Simulation summary

Task: estimate the DFT (r2SCAN) result for Ca3P2S8 (P-3m1) (remark: has imaginary modes; without LO-TO splitting).
Answer: top optical phonon 639 cm⁻¹

Q: What does DFT-PBEsol give for Ni5Ge3 (C2/c)?
A: The highest phonon energy is 40 meV.

Q: What does r2SCAN+rVV10 give for C12H4F6 (C2/c)?
A: The mean on site force constant (C) is 791 N/m, the mean on site force constant (H) is 227 N/m and the mean on site force constant (F) is 267 N/m.

Task: estimate the DFT (r2SCAN) result for CuGe2P3 (Imm2).
Answer: mean phonon frequency 246 cm-1, Debye temperature of the mean phonon frequency 472 K, widest phonon gap 92 cm-1, zero point energy 45.8 meV/atom and isochoric specific heat at 298 K 0.433 J/(g K)
Experimentally, CuGe2P3 (phase not stated) has a Debye temperature of 429 K (from elastic constants).

Q: What does HSE06+SOC give for holes in AgTaS3 (Cmcm)?
A: The Seebeck coefficient at 900 K (doping 1e+18 per cm³) is 92 μV/K, the Seebeck coefficient at 900 K (doping 1e+19 per cm³) is 279 μV/K, the Seebeck coefficient at 900 K (doping 1e+20 per cm³) is 180 μV/K and the Seebeck coefficient at 900 K (doping 1e+21 per cm³) is 70 μV/K.

Task: estimate the r2SCAN+U result for CaNiRuO6 (C2) (remark: may be too low, without LO-TO splitting).
Answer: highest phonon frequency 710 cm-1

Q: What does DFT (r2SCAN) give for Sr4Zr4O11 (P1) (at 300 K)?
A: The lattice thermal conductivity (a) is 2.3 W/(m K), the lattice thermal conductivity (b) is 2.2 W/(m K) and the lattice thermal conductivity (c) is 2.3 W/(m K).

Q: What does DFT (r2SCAN) give for Ag3BiCd2O6 (C2/m)?
A: The mean phonon frequency is 261 cm-1, the Debye temperature of the mean phonon frequency is 501 K, the widest phonon gap is 17 cm-1, the zero point energy is 48.5 meV/atom and the isochoric specific heat at 298 K is 0.296 J/(g K).